DFT results

When one impact of a neutral 25 eV Ne atom on Si(100)-(2×1) with Br-saturated dimers (1 Br on each dimer Si) (incident at 0° to the surface normal, trajectory 0.93 Å from Br (height 2.1 Å above the top) and 0.70 Å from a top-level Si, 0 K slab, snapshot at peak projectile force) is calculated with RPBE on r2SCAN geometries (remark: not checked against measurements; one trajectory, not a mean), the potential energy with respect to the substrate at rest and the projectile at infinite separation is 12.76 eV.